Computed values

## rhombohedral Hg6 S5 Te1 in R3
r2SCAN results
remark: doubtful
E_f: -0.18 eV per atom

## hexagonal C2 In1 Mo3 in P63/mmc
SOGGA results
E_f: -0.04 eV per atom

## Ga4Al3InAs6Bi2 in Cm
PET-OMAD-S (machine-learned potential) results
E_f: -0.18 eV per atom

## tetragonal Ni1 Pt1 Ti1 Zn1 in I-4m2
LAK results
remark: doubtful: it includes the strain energy of another functional's geometry
E_f: -0.63 eV per atom